First-principles data

PBEsol+DMFT predicts that ReRh₂Al₃ (space group P4/mmm) has a long-time d-shell moment in the paramagnet (maximum over sites) of 0.034 μ_B, a highest instantaneous on-site magnetic moment of the d electrons of 1.120 μ_B and a mass enhancement m*/m of 1.027. LAK predicts that LuNbSe₄ (space group C2/c) (remark: doubtful: it includes the strain energy of another functional's geometry) has an E_f of -1.14 eV atom⁻¹. HISS+SOC gives BaRu₂SiP (space group I4mm) a density of states within about 0.2 eV of the Fermi energy of 0.320 states/eV per atom. MACE-MPA-0 (machine-learned potential) gives Ag₂ZnSiO₄ (space group I4̄2m) (remark: without LO-TO splitting) an ω_max(Γ) of 798 cm-1. PBEsol predicts that TaV₃C₄ (space group Pm3̄m) has an average volume per atom of 9.4 Å^3/atom. PBEsol gives Ta₂AuZn (space group Cmm2) (remark: without LO-TO splitting) an ω_max(Γ) of 193 cm-1. r2SCAN gives Ga₄Al₃N₇ (space group R3m) a CBM effective mass of 0.36 m_e. r2SCAN gives CsRb₃Pd₂H₈ (space group P4̄) a CBM effective mass of 0.99 m_e. Experiment gives unstrained Co3Si (phase not stated) a band gap of 0 eV (metallic, no gap). HISS gives Co₃Si (space group Pm3̄m) ((111) in-plane biaxial strain of +0.75%) a calculated band gap of 0.00 eV. PBEsol predicts that CaNbO₃ (space group Imma) has a transverse elastic wave velocity in the polycrystal of 3.879 km s⁻¹ and a Debye characteristic temperature from elastic data of 562.1 K. PBEsol gives BaV₂As₂O₁₁ (space group R3̄m) (lattice parameters set to BaTa₂As₂O₁₁ values) (remark: without LO-TO splitting) an ω_max(Γ) of 871 cm-1. r2SCAN gives RbKZn₂As₂ (space group P3̄m1) an average volume per atom of 27.2 Å^3/atom.